Computed values

| Compound | Space group | Case | Method | Remark | Result |
|---|---|---|---|---|---|
| antiferrodistortive strontium titanium oxide | - | point defect Os_Ti, charge +3, spin 1/2, about C1 symmetry, nucleus: Os with 6 O at 1.82 to 1.89 Å, part of the defect and with the most spin | r²SCAN on HSE06 geometries | transition-metal guests' couplings missed their lab check; some of the distortion may be the host's own; the orbital term is left out, and may be large; the isotropic part lacks core polarization; in a test radical the isotropic part was over 25% off the all-electron value | ¹⁸⁹Os anisotropic hyperfine parameter b (A_∥ = a + 2b) -65.9 MHz |
| a-In–Ga–Zn–O with cation ratio In:Ga:Zn = 4:1:1 | - | O atom (bonded to 1 In, 2 Ga and 1 Zn at 1.87 to 2.24 Å), defect-free, quenched sample 5 | r2SCAN | such values missed their lab check; a learned potential made the glass | ¹⁷O C_Q 2.92 MHz; asymmetry parameter η of the electric field gradient tensor 0.23 |
| a single Ag adatom on Cu(110) | - | - | transition-state theory on PBEsol with r²SCAN+rVV10's prefactor | the same calculation in r2SCAN+rVV10 missed its lab check on barriers | k_hop per path along the easiest direction (T = 25 °C) 1.6e+07 s⁻¹; k_hop per path along the easiest direction (T = 100 °C) 1.6e+08 s⁻¹; k_hop per path along the easiest direction (T = 250 °C) 2.3e+09 s⁻¹; k_hop per path along the easiest direction (T = 400 °C) 1e+10 s⁻¹ |
| a-In–Ga–Zn–O with cation ratio In:Ga:Zn = 1:3:6 | - | O atom (neighbours Ga at 1.90 Å (which has 3 O), Zn at 1.97 Å (4 O), Zn at 2.09 Å (5 O), Zn at 2.20 Å (4 O); 2.43 Å from the defect) at an O vacancy with one H 2.3 Å away (charge 0; as H on metal; the missing O was bonded to 1 Ga and 2 Zn; the metals nearest to the vacant site are Ga at 1.7 Å, Zn at 1.8 Å, Zn at 2.2 Å, Zn at 2.6 Å and Ga at 3.2 Å) | LAK on r²SCAN geometries | not checked against measurements; a learned potential made the glass; this form is never the stable one in HSE06 | Fermi contact coupling A_iso of ¹⁷O -7.8 MHz; principal ¹⁷O hyperfine coupling constant of smallest magnitude -0.8 MHz; principal ¹⁷O hyperfine coupling constant of intermediate magnitude -1.6 MHz; largest-magnitude ¹⁷O A-tensor principal component -20.9 MHz |
| aluminum migration along a Σ5 [001](310) symmetric tilt grain boundary of bcc-Mo | - | - | PBEsol | the same calculation in r2SCAN missed its lab check | ΔE_seg (reference: most stable solute site in bulk Mo, negative = segregation favored) -0.09 eV |
| ruthenium metal | Fm-3m, No. 225 | in shear on (111) along [1-10], other stresses relaxed | r2SCAN | past the first instability in r2SCAN | elastic strain energy per atom at a shear strain of 10.5% 72.2 meV/atom; elastic strain energy per atom at a shear strain of 14% 128.5 meV/atom; elastic strain energy per atom at a shear strain of 17.5% 197.3 meV/atom; elastic strain energy per atom at a shear strain of 21% 274.6 meV/atom; elastic strain energy per atom at a shear strain of 24.5% 353.6 meV/atom |
| zinc blende gallium(III) arsenide | - | point defect Pt_Ga, charge +1, spin 1, about Cs symmetry, nucleus: As with 4 Ga at 2.45 to 2.46 Å, 6.2 Å from the atom with the most spin, mean of 2 alike, the higher in isotropic coupling's size of 2 such | HSE06 | the ground state is unsure; sensitive to the k-mesh; the isotropic part lacks core polarization; in a test radical the isotropic part was over 25% off the all-electron value | ⁷⁵As hyperfine principal component A_1 (ordered by increasing magnitude) 17.3 MHz; ⁷⁵As A-tensor principal value (second largest in magnitude) 17.8 MHz; principal HFCC A(⁷⁵As), greatest in magnitude 31.9 MHz |
| clean (100)-oriented TiN surface | - | S atom (bonded to O) of intact adsorbed SOCl2, coverage 0.86 per nm² | PBEsol ΔSCF on r²SCAN+rVV10 geometries | its lab check passed, but had no case like this; partly dissociated, with a bond stretched by over 18%; at best metastable, as a reacted form is lower | S 2p3/2 core-level binding energy relative to E_F (calibrated against one experimental peak) 162.70 eV |
| ZrN | Fm-3m | under a constant hydrostatic pressure of 4 GPa, in tension along [111], other stresses relaxed, stress and strain counted from the hydrostatic state | r2SCAN | past the first instability in r2SCAN | ΔV/V_0 at 37.5% tensile strain 25.0 %; ΔV/V_0 at 40% tensile strain 27.2 %; ΔV/V_0 at 42.5% tensile strain 29.0 %; ΔV/V_0 at 45% tensile strain 30.8 %; ΔV/V_0 at 47.5% tensile strain 31.8 % |
| a-In2O3 | - | O atom (bonded to 4 In; 2.73 Å from the defect) at an O vacancy (charge +2; the missing O was bonded to 3 In; nearest metals In at 2.2 Å, In at 2.4 Å, In at 2.6 Å, In at 3.0 Å and In at 3.4 Å) | r2SCAN | such values missed their lab check; a learned potential made the glass | ¹⁷O C_Q 1.67 MHz; asymmetry parameter η of the electric field gradient tensor 0.44 |
| otherwise H-covered diamond(001)-2×1 | - | reaction H(g) + NH2* → NH* + H2(g) (abstraction by a radical) at a surface C atom, a neighbouring C bears H, 1.01 nm² cell | HSE06-D3(BJ)//r²SCAN+rVV10 | r2SCAN+rVV10 missed its lab check on barriers | activation energy from the adsorbed state 0.31 eV; saddle-point energy relative to the separated reactants 0.29 eV; E_a,rev (from adsorbed products) 0.52 eV; max(E_j − E_i) over all states i and later states j of the reaction path, including the desorbed state 0.31 eV |
| Pca2₁ HfO2 with Sr on 3.12% and Mo on 3.12% of the cation sites | - | stress-free, one quasi-random Hf30SrMoO64 cell, uniform polarization reversal with the polar and spacer layers swapping roles | HSE06 on r²SCAN+rVV10 geometries | another path to the same state is lower | calculated bandgap (at the transition state) 3.58 eV |
| a-In–Ga–Zn–O with cation ratio In:Ga:Zn = 2:1:3 | - | O atom (bonded to 2 In, 1 Ga and 1 Zn; 3.83 Å from the defect) at interstitial H (charge -1; as a hydroxyl; nearest metals Ga at 2.3 Å, In at 2.7 Å, Zn at 2.7 Å, In at 2.9 Å and In at 3.0 Å) | HSE06 on r²SCAN geometries | such values missed their lab check; a learned potential made the glass; the structure isn't a minimum in HSE06; it may ionize in a larger cell; metals trap two of the electrons, and in HSE06 such forms are almost never as stable as charge +1 | ¹⁷O C_Q -2.44 MHz |
| amorphous ternary oxide containing gallium and zinc in a mole ratio of 1 to 1 | - | Ga atom (bonded to 4 O and 1 H; to 5 O without the defect; 2.02 Å from the defect) at an O vacancy holding one H (charge +1; as H on metal; the missing O was bonded to 1 Ga and 3 Zn; nearest metals Zn at 1.9 Å, Zn at 1.9 Å, Ga at 2.0 Å, Zn at 2.4 Å and Zn at 3.7 Å) | HSE06 on r²SCAN geometries | such values missed their lab check; a learned potential made the glass | C_Q(⁷¹Ga) 29.5 MHz |
| fluorinated ZnO(10-10) surface of wurtzite, 11.9 F per nm² | - | surface O atom (bonded to Mo of the adsorbate; 1.0 Å above the adsorbate-free surface's top heavy atom) beside reacted MoF6 (split into F5MoO (with O from the slab, on Zn) and F (on Zn)), coverage 0.75 per nm² | HSE06 ΔSCF on r²SCAN+rVV10 geometries | its lab check passed, but had no case like this; the surface is metastable, as it has a lower form; other products may be lower; less sure, as electrons probably drifted into a level that the hole pulls down | binding energy E_b of the oxygen 1s level with respect to the vacuum level of the surface without adsorbates (calibrated to one measured line) 538.97 eV; E_B(O 1s) − E_B(substrate O 1s) 1.73 eV |
| ordered Ga0.5Al0.5Sb | P-4m2, No. 115 | point defect Li_i, an ordered alloy | r²SCAN+rVV10 | - | Q_Bader(Li), q = +1 0.88 e |
| gas-phase ion-pair formation e⁻ + Y(NH2)(OiPr)2 → Y(OiPr)2⁺ + NH2⁻ + e⁻ | - | - | PBE0-D3(BJ)//ωB97X-D3(BJ) | not checked against measurements | thermochemical threshold at 0 K 8.64 eV |
| excess Pt atom dissolved in fluorosilicate glass (SiOF) at 7% F | - | Fermi level at mid-gap | DD-PBE0 on r²SCAN geometries | not checked against measurements; the glass is a bond-switching model | q of the most stable charge state 1 e |
| ZrO2:V,N (P21/c monoclinic) with 12.5% cation-site V and 6.25% anion-site N | - | stress-free, one quasi-random Zr28V4O60N4 cell | r2SCAN | not checked against measurements; the polar phase is strongly distorted; a more distorted form of the stress-free polar phase is lower | E − E_Pca2_1 -32.1 meV per formula unit |
| bare β-Si3N4 (10-10) surface | - | surface Si atom (bonded to 4 N; 0.6 Å below the adsorbate-free surface's top heavy atom; one of 3 alike) beside intact adsorbed SiMe3(NMe2), coverage 0.76 per nm² | r²SCAN on r²SCAN+rVV10 geometries | a bond of the surface opens | ground-state QTAIM charge of Si 2.98 e; Bader charge of Si with the core hole (hole charge included) 2.78 e; spread of the Si 2p3/2 initial-state shifts across like atoms (highest minus lowest) 0.23 eV |
| hafnium mononitride | Fm-3m, No. 225 | diffusion of interstitial iodine, at rest I takes a site of N and pushes that atom out, under 1 bar of I2, as if the solution stayed dilute and no compound formed | r²SCAN+rVV10 + harmonic transition-state theory on rescaled r²SCAN geometries and vibrations | not checked against measurements; the lowest interstitial has a host atom off its site, which may take a high barrier to reach; the small cell strains the interstitial, raising its energy; the small cell strains the saddle, raising its energy; a lower path may have been missed; reaching this path from the most stable site may cost more | log10 permeability in atoms/(m·s) at 100 °C -222.4; log10 permeability in atoms/(m·s) at 400 °C -115.5; log10 permeability in atoms/(m·s) at 800 °C -65.9 |
| alpha-Al2O3 | R-3c | Cl on O's site next to Ge on Al's site, in its lowest form at each charge | r2SCAN | not checked against measurements | (1-/2-) charge transition level above the VBM 6.78 eV; pressure coefficient of the (-1/-2) transition level relative to the valence band maximum 34 meV/GPa; d[E_C − ε(-1/-2)]/dP 16 meV/GPa |
| aqueous conversion of [Pb(H3SiO4)2(H2O)2] (distorted seesaw, singlet, ligand bound by 2 O, protonated at O ×6) to [Pb(H3SiO4)2(H2O)] (trigonal pyramidal, singlet, ligand bound by 2 O, protonated at O ×6) | - | balanced by liquid water; ligand, in any protonation state: silicate | ωB97M-V/SMD//B3LYP-D4 with no outer waters | not checked against measurements | ΔG° at 25 °C -13.2 kJ/mol |
| gaseous CFBr2 | - | name: dibromofluoromethyl radical | binary-encounter-Bethe (BEB) theory on G0W0 levels//ωB97X-D3(BJ) | not checked against measurements | ionization rate constant K_iz for Maxwellian electrons at T_e = 2 eV 2.8e-16 m³/s; ionization rate constant K_iz for Maxwellian electrons at T_e = 3 eV 2.3e-15 m³/s; ionization rate constant K_iz for Maxwellian electrons at T_e = 5 eV 1.5e-14 m³/s; ionization rate constant K_iz for Maxwellian electrons at T_e = 10 eV 7.7e-14 m³/s |